{"formula": "Cu2MgSnTe4", "sg": "I-4", "case": "(110) surface, ending in Te over CuMg, from the bulk band edges", "xc": "r²SCAN+rVV10", "E_vac − E_VBM [eV]": 5.2}
{"formula": "Ag2Al2TeS3", "sg": "C2", "case": "(110) surface, ending in Ag over S, from the bulk band edges", "xc": "hybrid DFT (HSE06)", "E_vac − E_VBM [eV]": 6.1}
{"formula": "orthorhombic ordered CdTe₀.₇₅Se₀.₂₅", "sg": "Pmm2, No. 25", "case": "(010) surface plane, CdTe termination above CdSe, from the bulk band edges", "xc": "r²SCAN+rVV10", "E_vac − E_VBM [eV]": 5.6}
{"formula": "monoclinic Cu₂Al₂Te₃Se", "sg": "C2, No. 5", "case": "(001) surface plane, Te termination above Al, from the bulk band edges", "xc": "r²SCAN+rVV10", "E_vac − E_VBM [eV]": 5.1}
{"formula": "Cu3Fe4V6O24", "sg": "P1", "case": "(01-1) surface, ending in O over half a plane of Cu2O2 and VO, from the bulk band edges", "xc": "r²SCAN+U", "E_vac − E_VBM [eV]": 6.9}
{"formula": "orthorhombic NaAg₃O₂", "sg": "Ibam, No. 72", "case": "(011) surface plane, half a plane of Na termination above O, from the bulk band edges", "xc": "hybrid DFT (HSE06)", "E_vac − E_VBM [eV]": 4.4}
{"formula": "monoclinic BaAs₂O₆", "sg": "C2/c, No. 15", "case": "(110) surface plane, O termination above Ba, from the bulk band edges", "xc": "hybrid DFT (HSE06)", "E_vac − E_VBM [eV]": 7.3}
{"formula": "geikielite (magnesium titanium trioxide)", "case": "(10-14) surface plane, O termination above 2 O, from the bulk band edges", "xc": "DFT (r2SCAN)", "E_vac − E_VBM [eV]": 7.6}
{"formula": "SrCaZnAsP", "sg": "Cmc21", "case": "(010) surface, ending in Sr over As, from the bulk band edges", "xc": "DFT (r2SCAN)", "E_vac − E_VBM [eV]": 2.9}
{"formula": "tetragonal ordered Mg₀.₄Cd₀.₆Se", "sg": "I-4m2, No. 119", "case": "(1110) surface plane, Mg₂Cd₃Se₅ termination above Mg₂Cd₃Se₅, from the bulk band edges", "xc": "hybrid DFT (HSE06)", "E_vac − E_VBM [eV]": 6.5}
{"formula": "tetragonal TiTaO₄", "sg": "I4₁md, No. 109", "case": "(310) surface plane, 2 O termination above TiTa, from the bulk band edges", "xc": "hybrid DFT (HSE06)", "E_vac − E_VBM [eV]": 6.0}
{"formula": "trigonal AgScSe₂", "sg": "P-3m1, No. 164", "case": "(10-11) surface plane, half a plane of Ag termination above Se, from the bulk band edges", "xc": "hybrid DFT (HSE06)", "E_vac − E_VBM [eV]": 5.7}